Computed values

formula	case	functional	result
the reactant complex of the gas-phase protolysis HfF4 + H2O2 → Hf(OOH)F3 + HF	singlet	ωB97X-D3(BJ)	distance between the H and F atoms that become bonded in the reaction 1.88 Å; Mayer bond order of the H–F bond formed in the reaction 0.05
homogeneous gas-phase protolytic reaction between IrF5I and HI producing IrF4I2 and HF	-	ωB97X-D3(BJ)	H-F bond length in the second product (bond formed by the reaction) 0.93 Å; Mayer bond order of the new H-F bond in the second product 0.97
encounter complex of TiF4 and CH3C(O)OH in the gas-phase protolysis yielding Ti(CH3C(O)O)F3 and HF	spin multiplicity 1	ωB97X-D3(BJ)	distance between the H and F atoms that become bonded in the reaction 1.70 Å; Mayer bond order of the H–F bond formed in the reaction 0.08
product complex of the gas-phase protolysis RuOF4 + (CH3)3CNH2 → RuO((CH3)3CNH)F3 + HF	spin multiplicity 1	ωB97X-D3(BJ)	distance between the H and F atoms that become bonded in the reaction 0.95 Å; Mayer bond order of the H–F bond formed in the reaction 0.88
Ta(NH2)2F3 + NH3 → Ta(NH2)3F2 + HF TS (protolysis, gas phase)	singlet reaction channel	ωB97X-D3(BJ)	interatomic distance R(H-F) of the incipient bond 0.99 Å; Mayer bond order of the developing hydrogen–fluorine bond 0.77